- amorphous ZnSnO3, reaction Sn-O + HF → Sn-F + H-O of one molecule with one Sn-O bond, at one 2.05 Å bond picked for a low transition state, with the attacked Sn bonded to 6 O, and the leaving O to 3 Sn at angles of 109° and 144° to the bond, with the molecule beside it, before it reacts: r2SCAN+rVV10 (remark: a learned potential made the glass) distance of the departing oxygen atom from the attacked tin atom 2.04 angstrom, distance from the molecule-derived F to the attacked Sn site 2.86 angstrom, distance between the attacking molecule's fluorine and the transferring hydrogen 1.01 angstrom, O(leaving)–H(transferred) distance 3.36 angstrom